Simulation summary

K2ScPuO4 (P2/m) by HSE -> calculated E_g^dir 2.37 eV